Crystal; Symmetry; System; Method; Remark; Result
CoPtSi₄; R-3m, #166; (11-20) surface, 3.9 Å slab; PBEsol; -; "mean distance to the nearest neighbour 2.281 Å; distance between the film's outermost nuclei 1.981 Å; shortest distance between two atoms 2.237 Å"
ordered WGe₀.₅Si₀.₅; P-6m2, #187; (11-20) surface, 4.7 Å slab; PBEsol; -; "mean distance to the nearest neighbour 2.467 Å; distance between the film's outermost nuclei 3.908 Å; shortest distance between two atoms 2.384 Å"
GaInNSb; Cm, #8; sheet, number of layers: 2; rVV10; -; "mean distance to the nearest neighbour 2.227 Å; height between the outermost atoms 15.74 Å; mean spacing of the layers 8.775 Å"
α-germanium(II) telluride; R3m, #160; (11-20) surface, 4.2 Å slab; PBEsol; -; "mean distance to the nearest neighbour 2.756 Å; distance between the film's outermost nuclei 2.226 Å; shortest distance between two atoms 2.756 Å"
InGaNAs; P3m1; (11-20) surface, 7.4 Å film; PBE; -; "mean distance to the nearest neighbour 2.171 Å; distance between the film's outermost nuclei 6.943 Å; shortest distance between two atoms 1.924 Å"
diiron trioxide (Fe₂O₃); R-3c, #167; (0001) surface, 4.4 Å slab; PBE; doubtful; "mean distance to the nearest neighbour 1.805 Å; distance between the film's outermost nuclei 3.232 Å; shortest distance between two atoms 1.781 Å"
ordered Hf₀.₅Ti₀.₅Si₂; Amm2, #38; (010) surface, 5.4 Å slab; PBEsol; -; "mean distance to the nearest neighbour 2.506 Å; distance between the film's outermost nuclei 3.865 Å; shortest distance between two atoms 2.379 Å"
orthorhombic tridymite (silicon(IV) oxide); C222₁, #20; (110) surface, 8.7 Å slab; PBEsol; -; "mean distance to the nearest neighbour 1.620 Å; distance between the film's outermost nuclei 5.416 Å; shortest distance between two atoms 1.593 Å"